Calculated properties

Crystal & Symmetry & System & Functional & Remark & Result & expt. \\
\hline
rock-salt SrO & Fm-3m & - & DFT (PBEsol) & - & shear modulus (Hill average) 59.71 GPa; Young's modulus (Hill average) 147.9 GPa; elastic constant C11 184.7 GPa; elastic constant C12 48.95 GPa; elastic constant C44 54.81 GPa & shear modulus = 59 GPa (cubic, polycrystal, 293 K), Young's modulus = 143 GPa (cubic, polycrystal, 293 K), C11 = 173 GPa (NaCl type, single crystal, 298 K), C12 = 46 GPa (rocksalt), C44 = 55.87 GPa (rock salt, 298 K) \\
rhombohedral B₅P₃AsSb & R3m, no. 160 & - & DFT-LDA & - & volume 12.9 Å³/atom & - \\
Ba2AuCu & R3m & -2.4% uniaxial strain along [1-100] & HSE06 hybrid DFT & - & volume 38.8 Å³/atom & - \\
orthorhombic Pt₈TaHf₃ & Immm, no. 71 & - & MACE-MPA-0 (machine-learned potential) & - & formation energy -0.99 eV/atom & - \\
Hf3TiP4 & P3m1 & at 7.5 GPa & r2SCAN meta-GGA & - & volume 16.6 Å³/atom & - \\
orthorhombic AlAu₂MgCa & F222, no. 22 & - & AM05 & - & volume 20.9 Å³/atom & - \\
cubic GaCu₂Zr & Fm3̄m, no. 225 & - & PET-OMAD-S (machine-learned potential) & - & formation energy -0.34 eV/atom & - \\
orthorhombic ordered Cs₀.₅Rb₀.₅PbI₃ & Pmn2₁, no. 31 & - & HSE06 hybrid DFT & doubtful: it includes the strain energy of another functional's geometry & energy of mixing from CsPbI3 and RbPbI3 in the Pnma structure -0.279 meV/atom & - \\